{"formula": "InTlK2O4", "sg": "P2/m", "case": "Ga substitutional on In, 1-in-4 replacement", "xc": "PBEsol", "substitutional energy [eV]": -0.1}